Calculated properties

lithium nitrate (#182) | r2SCAN | bulk modulus: 39 GPa [measured: LiNO3 (R-3c): bulk modulus 40 GPa]
TlMg2OsO6 (C2) | HSE06 | average volume per atom: 11.9 Å3/atom
MgAl3O (P21/m) | r2SCAN | ρ_calc: 2.57 g/cm3 | energy above the lowest-energy combination of other phases: 278 meV per atom | cohesive energy: 3.98 eV/atom | DOS at EF: 0.24 per eV per atom
silver niobate (#80) | r2SCAN | bulk modulus: 44 GPa
NiAuB (Pmmn) | r2SCAN | average volume per atom: 11.1 Å3/atom
Ta3B (#167) | r2SCAN | net spin moment: 0.00 μB/atom
ordered AgThNTe0.5Se0.5 (#160) | r2SCAN | formation energy from the elements: -1.30 eV/atom
Ti2NbO5 (#31) | r2SCAN+U | maximum on-site magnetic moment: 0.60 μB | volume magnetization μ0M: 0.00 T | energy advantage of parallel spin alignment over the best alternative arrangement: -57 meV per magnetic atom
Nb3TcO10 (I4/mmm) | r2SCAN | maximum on-site magnetic moment: 0.61 μB | volume magnetization μ0M: 0.00 T | abs(P(EF)): 0.00 % | energy advantage of parallel spin alignment over the best alternative arrangement: -55 meV per magnetic atom
Sc2Ta2N (P4/nmm) | r2SCAN | average volume per atom: 16.4 Å3/atom
Cu2ZnSnO4 (#12) | r2SCAN+rVV10 | ρ_calc: 6.34 g/cm3 | energy above the lowest-energy combination of other phases: 52 meV per atom | cohesive energy: 4.40 eV/atom
TaNb4Ni4P4 (#87) | r2SCAN | net spin moment: 0.00 μB/atom
IrN2O7 (#1) | r2SCAN+rVV10 | formation energy from the elements: -0.41 eV/atom
Si4O7 (#148) | r2SCAN+U | net spin moment: 0.00 μB/atom
TiAuP (#6), spin-unpolarized | r2SCAN+rVV10 | average volume per atom: 16.4 Å3/atom
Cu6In (#225) | r2SCAN | ρ_calc: 8.27 g/cm3 | energy above the lowest-energy combination of other phases: 208 meV per atom | cohesive energy: 3.49 eV/atom | DOS at EF: 0.23 per eV per atom
Fr3KPt2BiSb3 (#31) | r2SCAN+rVV10 | bulk modulus: 18 GPa
La2Mn2Ge2N (C2/m) | r2SCAN | maximum on-site magnetic moment: 3.12 μB | volume magnetization μ0M: 0.00 T | abs(P(EF)): 0.00 % | energy advantage of parallel spin alignment over the best alternative arrangement: -150 meV per magnetic atom
In7Si2 (#12) | r2SCAN | formation energy from the elements: 0.02 eV/atom
Ti4O5N (#24) | r2SCAN | net spin moment: 0.29 μB/atom
indium oxide (#12), spin-unpolarized | r2SCAN | ρ_calc: 6.99 g/cm3 | cohesive energy: 4.43 eV/atom [measured: In2O3 (cubic, Ia-3): density 7.18 g/cm³ (298 K), cohesive energy 4.4626 eV per atom (0 K)]
MgBO2F (#61), gap: G0W0, wavelength: 150, thickness: 500 | an independent-particle absorption spectrum (r2SCAN, shifted to G0W0's gap) | computed absorption onset relative to the band gap: 0.37 eV | n(150 nm): 1.62 | Δn(150 nm): 0.020
MgAlSb (#166) | r2SCAN+rVV10 | average volume per atom: 24.6 Å3/atom
TlCu3O6 (#65) | r2SCAN+U | modulus of rigidity: 60 GPa | Young's modulus of elasticity: 162 GPa